- hexagonal NaPd<sub>3</sub>Sn<sub>2</sub> (space group P6mm): r²SCAN ΔE<sub>f</sub> -0.5 eV per atom
- monoclinic ordered Ga<sub>0.5</sub>Al<sub>0.5</sub>F<sub>2</sub> (space group P2<sub>1</sub>/m): r2SCAN+D4 ΔE<sub>f</sub> -3.1 eV per atom
- orthorhombic Pa<sub>2</sub>CS<sub>3</sub> (space group Pccm): r2SCAN+rVV10 net spin moment 0.0 μB per atom
- monoclinic LiYO<sub>2</sub> (space group P2<sub>1</sub>/c): HSE (remark: without LO-TO splitting) top zone-centre optical mode 641 cm^-1
- monoclinic GaSn<sub>2</sub>Br<sub>5</sub> (space group P2<sub>1</sub>/c): an independent-particle absorption spectrum (r2SCAN+rVV10, shifted to HSE06's gap) birefringence (λ = 589 nm) 0.094, RI at 589 nm 2.48, computed blueshift of the optical absorption onset from the electronic band gap 0.45 eV
- rhombohedral Pb<sub>3</sub>SnSe<sub>3</sub>I<sub>2</sub> (space group R3m): HSE computed bandgap energy 1.1 eV
- triclinic LiZnBO<sub>3</sub> (space group P-1): HSE computed minimum vertical gap between the valence and conduction bands 5.75 eV
- D019 Ti<sub>3</sub>In (space group P6<sub>3</sub>/mmc): r²SCAN ΔE<sub>f</sub> -0.2 eV per atom
- CdI2-type hafnium diselenide: r2SCAN+D4 computed smallest direct bandgap minus fundamental bandgap of an isolated layer 0.83 eV, monolayer ionization potential 5.90 eV, work function difference ΔΦ between the two faces of a free-standing layer 0.00 eV, computed band gap increase from bulk to freestanding monolayer 0.14 eV, areal magnetization of an isolated monolayer 0 μB per nm²
- Li2BaSnS4 (space group I-42m): r2SCAN, of the electrons alone, at long wavelengths real part of the refractive index 2.138, double refraction 0.005
- rhombohedral Nb<sub>2</sub>Ga<sub>7</sub>C (space group R-3m): GGA-PBEsol ΔE<sub>f</sub> -0.2 eV per atom
- orthorhombic WIrPt (space group Pnma): r²SCAN ρ 21.18 g/cm3, cohesive energy E<sub>c</sub> 7.21 eV per atom, total DOS at the Fermi energy 0.457 per eV per atom
- cubic ScTa<sub>3</sub>C<sub>4</sub> (space group Pm-3m): r²SCAN ρ 11.72 g/cm3, signed distance to the hull of all other phases (positive above) 24 meV atom⁻¹, cohesive energy E<sub>c</sub> 8.08 eV per atom, total DOS at the Fermi energy 0.25 per eV per atom
- orthorhombic CaPdSn<sub>2</sub> (space group Cmcm): r2SCAN, for the best-conducting or the mean polarisation lowest plasmon energy for the most conductive or the average polarisation 13.20 eV
- orthorhombic PdAsS (space group Pca2<sub>1</sub>): r²SCAN ΔE<sub>f</sub> -0.4 eV per atom
- Mg3InSb3 (space group C2221): a fit to the RPA's screening (on r2SCAN's bands) range-separation parameter 1.07 Å⁻¹
- triclinic HgVO<sub>3</sub> (space group P-1): derived from perturbation theory for the dielectric response (r2SCAN) in-plane birefringence 0.282
- La3Mg2In (space group P-3m1): r2SCAN with the coupling to phonons r2SCAN Sommerfeld coefficient 25.03 mJ/(mol K²)
- orthorhombic GeSiAsH (space group Pnma): r2SCAN+D4 computed bandgap energy 1.4 eV
- cubic Tl<sub>3</sub>NbSe<sub>4</sub> (space group I-43m), temperature: 600, doping: 21: a relaxation time of 10 fs in r2SCAN with spin-orbit coupling maximum n-type power factor at 600 K (τ = 10 fs) 38.2 μW/(cm K²), power factor S²σ at optimal hole doping at 600 K for a relaxation time of 10 fs 49.7 μW/(cm K²)
- Na8PdBi7Sb2 (space group Pm), wavelength: 633, thickness: 10: r²SCAN polarization contrast in reflectance at 633 nm 69 points
- monoclinic ordered LiGa<sub>0.5</sub>Al<sub>0.5</sub>O<sub>2</sub> (space group Pc): G₀W₀@r2SCAN computed minimum direct gap minus fundamental gap from G0W0, excluding exciton binding 0.00 eV
- SrPtSb-type BaPtAs: GGA-PBEsol ω<sub>log</sub> 8.2 meV, λ<sub>L</sub> (clean limit) 64 nm, clean-limit coherence length 66 nm, Fermi-surface variation of the superconducting energy gap Δ 51 %, λ<sub>ep</sub>⟨(ħω)²⟩ 96 meV²
- NaLiPdS2 (space group Imm2): evGW0 computed bandgap energy 2.3 eV